First-principles data

Formula  Case  Method  Remark  Result
adsorbate-free Ni(111)  surface Ni atom (bonded to 9 Ni, and to O of the adsorbate; 0.1 Å above the adsorbate-free surface's top heavy atom; one of 2 alike) beside the adsorbed product of the step MoO2Cl2 → MoO2Cl* + Cl*, at a coverage of 1.20/nm²  PBEsol ΔSCF on r2SCAN+rVV10 geometries  its lab check passed, but had no case like this; the product may have lower forms; about the mean of a spin-split line  core-level Ni 2p3/2 binding-energy shift (relative to the substrate's own line) -0.06 eV
bare NiSi(010), in the setting Pnma, whose b is the shortest axis  surface Ni atom (bonded to 4 Si, and to Zr of the adsorbate; 0.1 Å below the adsorbate-free surface's top heavy atom) beside intact adsorbed Zr(NMe2)4, coverage 0.44 per nm²  PBEsol ΔSCF on r2SCAN+rVV10 geometries  its lab check passed, but had no case like this; the thin slab distorts; the surface is metastable, as it has a lower form; partly dissociated, with a bond stretched by over 18%  core-level Ni 2p3/2 binding-energy shift (relative to the substrate's own line) -0.60 eV
trimethylsilylated α-cristobalite SiO₂(101) (2.4 OSiMe3/nm², 2.4 OH/nm²)  Ni atom (in C10H10Ni; bonded to 8 C) of reacted NiCp2 (turned into C11H13Ni (with CH3 from the slab, on Si)), at a coverage of 0.61/nm²  r2SCAN ΔSCF on r2SCAN+rVV10 geometries  not checked against measurements; one of several forms of this termination; other products may be lower; less sure for a transition metal in a compound  core-level Ni 2p3/2 binding-energy shift (relative to Ni bonded to 4 C in gaseous Ni(CO)4) -3.31 eV; initial-state part of the Ni 2p3/2 shift (relative to Ni bonded to 4 C in gaseous Ni(CO)4) -2.87 eV; final-state (screening) part of the Ni 2p3/2 shift (relative to Ni bonded to 4 C in gaseous Ni(CO)4) -0.44 eV